Computed values

Calculations on V3InSb5 in P6/mmm with r2SCAN+rVV10 yield an average atomic basin volume of vanadium from Bader analysis of 11.7 Å^3, an average atomic basin volume of indium from Bader analysis of 30.6 Å^3 and an average atomic basin volume of antimony from Bader analysis of 30.4 Å^3.
With r²SCAN, we obtain for Ba2ScVO6 in Fm-3m an E_form of -3.22 eV atom⁻¹.